First-principles data

When PdCd (space group P-6m2) is calculated with GGA-PBE, the bulk modulus B is 102 GPa.